Computed values

Calculations on the potassium copper fluoride KCu2F5 (Imma) with r²SCAN+U yield a mean atoms-in-molecules (AIM) charge on K of 0.92 e, a mean atoms-in-molecules (AIM) charge on Cu of 1.40 e and a mean atoms-in-molecules (AIM) charge on F of -0.74 e.
With r2SCAN, we obtain for intermetallic Ca5MnPb3 (P6_3/mcm) a mean atoms-in-molecules (AIM) charge on Ca of 1.30 e, a mean atoms-in-molecules (AIM) charge on Mn of -0.22 e and a mean atoms-in-molecules (AIM) charge on Pb of -2.09 e.
With r²SCAN+U, we obtain for K2FeF5·H2O (C2/c) a mean atoms-in-molecules (AIM) charge on K of 0.90 e, a mean atoms-in-molecules (AIM) charge on Fe of 2.12 e, a mean atoms-in-molecules (AIM) charge on O of -1.31 e, a mean atoms-in-molecules (AIM) charge on H of 0.67 e and a mean atoms-in-molecules (AIM) charge on F of -0.79 e.
Calculations on zircon-type YbPO4 with r2SCAN yield a mean atoms-in-molecules (AIM) charge on Yb of 2.29 e, a mean atoms-in-molecules (AIM) charge on P of 3.89 e and a mean atoms-in-molecules (AIM) charge on O of -1.54 e.
With r2SCAN, we obtain for the gadolinium platinum silicide GdPtSi (I4_1md) a mean atoms-in-molecules (AIM) charge on Gd of 1.72 e, a mean atoms-in-molecules (AIM) charge on Pt of -2.03 e and a mean atoms-in-molecules (AIM) charge on Si of 0.32 e.
With r2SCAN, we obtain for intermetallic Ba2Pt3ZnGa4 (P-4m2) a mean atoms-in-molecules (AIM) charge on Ba of 1.29 e, a mean atoms-in-molecules (AIM) charge on Pt of -1.26 e, a mean atoms-in-molecules (AIM) charge on Zn of -0.05 e and a mean atoms-in-molecules (AIM) charge on Ga of 0.31 e.
With r²SCAN+U, we obtain for the strontium nickel iron oxide Sr4NiFe3O12 (Im-3m) a mean atoms-in-molecules (AIM) charge on Sr of 1.63 e, a mean atoms-in-molecules (AIM) charge on Ni of 1.48 e, a mean atoms-in-molecules (AIM) charge on Fe of 1.96 e and a mean atoms-in-molecules (AIM) charge on O of -1.16 e.
With r²SCAN+U, we obtain for MnGeTeO6 (P312) a mean atoms-in-molecules (AIM) charge on Mn of 1.63 e, a mean atoms-in-molecules (AIM) charge on Ge of 2.54 e, a mean atoms-in-molecules (AIM) charge on Te of 3.43 e and a mean atoms-in-molecules (AIM) charge on O of -1.27 e.
Calculations on C8H17NO8 (P-1) with r²SCAN+rVV10 yield a mean atoms-in-molecules (AIM) charge on C of 0.76 e, a mean atoms-in-molecules (AIM) charge on H of 0.29 e, a mean atoms-in-molecules (AIM) charge on O of -1.23 e and a mean atoms-in-molecules (AIM) charge on N of -1.14 e.
With r²SCAN+U, we obtain for the neptunium molybdenum oxide NpMoO4 (Cmmm) a mean atoms-in-molecules (AIM) charge on Np of 2.70 e, a mean atoms-in-molecules (AIM) charge on Mo of 2.07 e and a mean atoms-in-molecules (AIM) charge on O of -1.19 e.
Calculations on ordered Mg0.5Zn0.5Ag3 (P-6m2) with r2SCAN yield a mean atoms-in-molecules (AIM) charge on Mg of 1.57 e, a mean atoms-in-molecules (AIM) charge on Ag of -0.32 e and a mean atoms-in-molecules (AIM) charge on Zn of 0.34 e.
Calculations on the cesium thallium thorium bromide CsTlThBr6 (P-31c) with r²SCAN+rVV10 yield a mean atoms-in-molecules (AIM) charge on Cs of 0.87 e, a mean atoms-in-molecules (AIM) charge on Tl of 0.74 e, a mean atoms-in-molecules (AIM) charge on Th of 2.45 e and a mean atoms-in-molecules (AIM) charge on Br of -0.68 e.
With r2SCAN, we obtain for intermetallic YSc6Hf2 (P-6m2) a mean atoms-in-molecules (AIM) charge on Sc of 0.54 e and a mean atoms-in-molecules (AIM) charge on Hf of -1.36 e.
Calculations on the vanadium telluride VTe (P4/nmm) with r²SCAN+rVV10 yield a mean atoms-in-molecules (AIM) charge on V of 0.81 e and a mean atoms-in-molecules (AIM) charge on Te of -0.81 e.
Calculations on intermetallic YIrPdIn (F-43m) with r2SCAN yield a mean atoms-in-molecules (AIM) charge on Y of 1.71 e, a mean atoms-in-molecules (AIM) charge on Ir of -1.48 e, a mean atoms-in-molecules (AIM) charge on Pd of -0.73 e and a mean atoms-in-molecules (AIM) charge on In of 0.50 e.
With r²SCAN+rVV10, we obtain for La4SiPS2 (P2/m) a mean atoms-in-molecules (AIM) charge on La of 1.63 e, a mean atoms-in-molecules (AIM) charge on Si of -1.84 e, a mean atoms-in-molecules (AIM) charge on P of -1.79 e and a mean atoms-in-molecules (AIM) charge on S of -1.45 e.
With r2SCAN, we obtain for intermetallic BaPt2ZnAl (I-4m2) a mean atoms-in-molecules (AIM) charge on Ba of 1.28 e, a mean atoms-in-molecules (AIM) charge on Pt of -1.75 e, a mean atoms-in-molecules (AIM) charge on Zn of 0.43 e and a mean atoms-in-molecules (AIM) charge on Al of 1.79 e.
Calculations on the barium yttrium aluminum selenide BaYAlSe4 (P2_1/m) with r²SCAN+rVV10 yield a mean atoms-in-molecules (AIM) charge on Ba of 1.50 e, a mean atoms-in-molecules (AIM) charge on Y of 1.99 e, a mean atoms-in-molecules (AIM) charge on Al of 2.25 e and a mean atoms-in-molecules (AIM) charge on Se of -1.43 e.
With r2SCAN, we obtain for intermetallic Y2In2Al (P4/mbm) a mean atoms-in-molecules (AIM) charge on Y of 1.52 e, a mean atoms-in-molecules (AIM) charge on In of -1.47 e and a mean atoms-in-molecules (AIM) charge on Al of -0.08 e.
With r2SCAN, we obtain for intermetallic La2Pd3CuGa4 (P-4m2) a mean atoms-in-molecules (AIM) charge on La of 1.59 e, a mean atoms-in-molecules (AIM) charge on Pd of -1.02 e, a mean atoms-in-molecules (AIM) charge on Cu of -0.39 e and a mean atoms-in-molecules (AIM) charge on Ga of 0.07 e.
With r2SCAN, we obtain for intermetallic La2Pt4Ga3Sn (P-4m2) a mean atoms-in-molecules (AIM) charge on La of 1.68 e, a mean atoms-in-molecules (AIM) charge on Pt of -1.30 e, a mean atoms-in-molecules (AIM) charge on Ga of 0.45 e and a mean atoms-in-molecules (AIM) charge on Sn of 0.48 e.
With r²SCAN+U, we obtain for SrLaCuAlO5 (Pbcm) a mean atoms-in-molecules (AIM) charge on Sr of 1.63 e, a mean atoms-in-molecules (AIM) charge on La of 2.13 e, a mean atoms-in-molecules (AIM) charge on Cu of 1.11 e, a mean atoms-in-molecules (AIM) charge on Al of 2.55 e and a mean atoms-in-molecules (AIM) charge on O of -1.48 e.
With r2SCAN, we obtain for intermetallic Cr3Pd12Cu (P4/mmm) a mean atoms-in-molecules (AIM) charge on Cr of 1.03 e, a mean atoms-in-molecules (AIM) charge on Pd of -0.28 e and a mean atoms-in-molecules (AIM) charge on Cu of 0.30 e.
With r²SCAN+rVV10, we obtain for the calcium mercury bromide Ca3HgBr8 (R-3m) a mean atoms-in-molecules (AIM) charge on Ca of 1.56 e, a mean atoms-in-molecules (AIM) charge on Hg of 0.78 e and a mean atoms-in-molecules (AIM) charge on Br of -0.68 e.
Calculations on intermetallic Ba2Ag4ZnGa3 (P-4m2) with r2SCAN yield a mean atoms-in-molecules (AIM) charge on Ba of 1.27 e, a mean atoms-in-molecules (AIM) charge on Ag of -0.59 e, a mean atoms-in-molecules (AIM) charge on Zn of 0.03 e and a mean atoms-in-molecules (AIM) charge on Ga of -0.07 e.
With r2SCAN, we obtain for ordered SrHf0.5Ti0.5O3 (Fm-3m) a mean atoms-in-molecules (AIM) charge on Sr of 1.64 e, a mean atoms-in-molecules (AIM) charge on Hf of 2.66 e, a mean atoms-in-molecules (AIM) charge on Ti of 2.37 e and a mean atoms-in-molecules (AIM) charge on O of -1.38 e.
With r²SCAN+U, we obtain for the thallium cobalt protactinium oxide TlCo2PaO6 (Cmcm) a mean atoms-in-molecules (AIM) charge on Tl of 0.81 e, a mean atoms-in-molecules (AIM) charge on Co of 1.63 e, a mean atoms-in-molecules (AIM) charge on Pa of 3.03 e and a mean atoms-in-molecules (AIM) charge on O of -1.18 e.
Calculations on La2MgPd2 (P4/mbm) with r2SCAN yield a mean atoms-in-molecules (AIM) charge on La of 1.33 e, a mean atoms-in-molecules (AIM) charge on Mg of 0.75 e and a mean atoms-in-molecules (AIM) charge on Pd of -1.71 e.
With r2SCAN, we obtain for InGe2NbO8 (I-4m2) a mean atoms-in-molecules (AIM) charge on In of 2.10 e, a mean atoms-in-molecules (AIM) charge on Ge of 2.47 e, a mean atoms-in-molecules (AIM) charge on Nb of 2.94 e and a mean atoms-in-molecules (AIM) charge on O of -1.25 e.
Calculations on Fe2SbCl8 (C2/m) with r²SCAN+U+rVV10 yield a mean atoms-in-molecules (AIM) charge on Fe of 1.42 e, a mean atoms-in-molecules (AIM) charge on Sb of 1.76 e and a mean atoms-in-molecules (AIM) charge on Cl of -0.58 e.
Calculations on K2CeTeO6 (Fm-3m) with r2SCAN yield a mean atoms-in-molecules (AIM) charge on K of 0.85 e, a mean atoms-in-molecules (AIM) charge on Ce of 2.41 e, a mean atoms-in-molecules (AIM) charge on Te of 3.44 e and a mean atoms-in-molecules (AIM) charge on O of -1.26 e.
With r2SCAN, we obtain for Pd7Au2 (P-31m) a mean atoms-in-molecules (AIM) charge on Pd of 0.03 e and a mean atoms-in-molecules (AIM) charge on Au of -0.10 e.